Simulation summary

formula  symmetry  system  functional  result
Pd5NiGe4  Pm  -1.5% uniaxial strain along [100]  HSE12s  density of states N(E) averaged over approximately EF ± 0.2 eV 0.145 states/eV per atom; strain energy per atom 1.136 meV per atom; axial stress under uniaxial loading (tensile positive) -1.341 GPa
SrMn3O4  Cmmm  -  r²SCAN-L  density of states N(E) averaged over approximately EF ± 0.2 eV 0.297 states/eV per atom; spin polarization around the Fermi energy -43.67 %; maximum site-projected spin moment 3.884 μ_B